DFT-r2SCAN run on orthorhombic LaMg₂Ni [Cmcm], (100)-oriented surface, LaMg₂Ni-terminated, with LaMg₂Ni beneath finished: specific surface energy = 0.98 J/m^2
DFT-r2SCAN run on Pd2Al [Pnma], (100) surface, ending in Pd over Pd finished: WF = 4.14 eV
DFT-r2SCAN run on orthorhombic PrSn₂ [Cmmm], (010)-oriented surface, Sn-terminated, with Pr beneath finished: isotropic part of the surface stress tensor (positive for tension) = -0.9 N/m
DFT-r2SCAN run on orthorhombic CaBi₂O₅ [Cmcm], (021)-oriented surface, terminated by half a plane of O, with Ca beneath finished: out-of-plane displacement of outer oxygen atoms (positive away from the slab centre) = -0.02 Å